r2SCAN+rVV10 gives PdKCsS2 (Imm2) an electron effective mass for density of states calculations of 3.8 m0, an effective DOS N_c (T = 300 K) of 1.9e+20 cm⁻³, an energy of the next conduction band above the lowest one of 2.23 eV, an effective mass of holes of 1.3 m0, a valence-band density-of-states effective mass of 1.4 m0 and an effective density of states in the valence band at room temperature of 4.3e+19 cm⁻³.
r2SCAN+rVV10 predicts that Sr2K2CsCl7 (C2/m) has an electron effective mass for density of states calculations of 0.47 m0, an effective DOS N_c (T = 300 K) of 8.2e+18 cm⁻³, an energy of the next conduction band above the lowest one of 0.63 eV, an effective mass of holes of 9.0 m0, a valence-band density-of-states effective mass of 5.8 m0 and an effective density of states in the valence band at room temperature of 3.5e+20 cm⁻³.
r2SCAN+U gives RbCaCrO4 (P21/m) an electron effective mass for density of states calculations of 3.6 m0, an effective DOS N_c (T = 300 K) of 1.7e+20 cm⁻³, a spacing of the two lowest conduction bands in the spin channel of the CBM of 0.16 eV, a ΔE from CBM to opposite-spin CBM of 0.81 eV, an effective mass of holes of 11 m0 and a valence-band density-of-states effective mass of 8.6 m0.
r2SCAN+rVV10 gives SnHgTl2I4 (C2/m) an electron effective mass for density of states calculations of 0.50 m0, an effective DOS N_c (T = 300 K) of 8.9e+18 cm⁻³, an energy of the next conduction band above the lowest one of 1.04 eV, an effective mass of holes of 0.56 m0, a valence-band density-of-states effective mass of 0.88 m0 and an effective density of states in the valence band at room temperature of 2.1e+19 cm⁻³.
DFT (r2SCAN) gives cubic strontium titanate an electron effective mass for density of states calculations of 2.3 m0, an effective DOS N_c (T = 300 K) of 8.9e+19 cm⁻³, an energy of the next conduction band above the lowest one of 0.00 eV, an effective mass of holes of 1.8 m0, a valence-band density-of-states effective mass of 5.2 m0 and an effective density of states in the valence band at room temperature of 3e+20 cm⁻³.
r2SCAN+rVV10 predicts that ZnBa2As2 (Cmc21) has an electron effective mass for density of states calculations of 1.2 m0, an effective DOS N_c (T = 300 K) of 3.1e+19 cm⁻³, an energy of the next conduction band above the lowest one of 0.75 eV, an effective mass of holes of 0.36 m0, a valence-band density-of-states effective mass of 0.47 m0 and an effective density of states in the valence band at room temperature of 8.1e+18 cm⁻³.
DFT (r2SCAN) gives RbLiBi2Mo4O16 (C2/c) an electron effective mass for density of states calculations of 6.8 m0, an effective DOS N_c (T = 300 K) of 4.4e+20 cm⁻³, an energy of the next conduction band above the lowest one of 0.00 eV, an effective mass of holes of 2.1 m0, a valence-band density-of-states effective mass of 3.9 m0 and an effective density of states in the valence band at room temperature of 1.9e+20 cm⁻³.
r2SCAN+U+rVV10 gives KNaWBr6 (P-31c) an electron effective mass for density of states calculations of 1.1 m0, an effective DOS N_c (T = 300 K) of 3.1e+19 cm⁻³, a spacing of the two lowest conduction bands in the spin channel of the CBM of 0.00 eV, a ΔE from CBM to opposite-spin CBM of 1.12 eV, an effective mass of holes of 2.7 m0 and a valence-band density-of-states effective mass of 2.9 m0.